Q: What does r²SCAN molecular dynamics give for one impact of a neutral 25 eV Xe atom on fluorinated (-111) surface of monoclinic HfO$_{2}$ with 18.3 fluorine atoms per square nanometer (normal incidence, impact parameter 1.14 Å to F (1.0 Å above the top) and 1.30 Å to Hf (0.5 Å below the top), slab at 0 K) (remark: the total energy wasn't well conserved; one trajectory, not a mean)?
A: The energy of the most energetic O recoil in the target is 0.70 eV, the energy of the most energetic Hf recoil in the target is 3.75 eV and the energy of the most energetic F recoil in the target is 2.46 eV.